Calculated properties

Formula & Symmetry & System & experiment & Functional & Remark & Result \\
\hline
Ni & #139 & P = 4 GPa & Ni (fcc, Fm-3m) at ambient pressure: saturation moment per atom = 0.6 μB & DFT-LDA & doubtful & magnetic moment per atom 0.57 Bohr magnetons per atom \\
GaAl2BN4 & #25 & - & - & r2SCAN meta-GGA & - & volume 9.5 Å³ per atom \\
Sc2InGaO6 & R3 & +1.5% biaxial strain in the (0001) plane & - & DFT (PBE) & - & ε_zz (z normal to the (0001) plane) -1.311 % \\
Ga2Al2P3As & Cm & +1.5% uniaxial strain along [001] & - & DFT (PBE) & - & average electron effective mass 0.14 m_e \\
WZrSTe3 & #156 & - & - & DFT (PBE) & - & near-Fermi-level density of states (DOS, window half-width ≈ 0.2 eV) 0.434 states/eV per atom \\
InGaAsSb & #25 & ε_biax = +1.5% in the (001) plane & - & DFT (PBEsol) & - & a 4.351 angstrom; b-axis length 4.391 angstrom; c-axis lattice parameter 6.030 angstrom; crystallographic density D_x 5.495 g cm⁻³; average distance from each atom to its closest neighbor 2.597 angstrom; shortest As–neighbor distance in the first coordination shell 2.540 angstrom \\
ordered AlSe0.75S0.25 & #156 & ε_biax = -0.5% in the (0001) plane & - & DFT-LDA & - & volume 23.0 Å³ per atom \\
EuSnN2 & P3m1 & -2% biaxial strain in the (10-10) plane & - & DFT (PBE) & - & calculated bandgap energy 0.00 eV \\
hexagonal CuSe & - & - & - & r2SCAN+D4 & - & near-Fermi-level density of states (DOS, window half-width ≈ 0.4 eV) 0.349 states/eV per atom \\
Au2BiAlO4 & #164 & - & - & r2SCAN meta-GGA & - & crystallographic density D_x 10.31 g cm⁻³; average distance from each atom to its closest neighbor 2.068 angstrom; a 3.159 angstrom; c-axis lattice parameter 12.94 angstrom; mean Al-site bond distance (CN = 6) 2.021 angstrom \\
Ni4AgCuSn2 & R-3m & +1.6% biaxial strain in the (0001) plane & - & PET-OMat-S (machine-learned potential) & - & elastic strain energy 5.833 meV/atom; avg. in-plane stress (+ = tension) 4.076 GPa \\
HfSi3O8 & #143 & P = 1.5 GPa & - & r2SCAN meta-GGA & - & a 5.132 angstrom; c-axis lattice parameter 9.090 angstrom; crystallographic density D_x 3.129 g cm⁻³; average distance from each atom to its closest neighbor 1.635 angstrom; mean Hf-site bond distance (CN = 4) 1.925 angstrom \\